Simulation summary

KSr2ScCl8 [P2/m] by r2SCAN+rVV10 shifted to the HSE06 gap → refractive index n for 589 nm light polarised at 27° to the c axis 1.67, principal refractive index at 589 nm (27° from a) 1.69, n (E ∥ b, λ = 589 nm) 1.70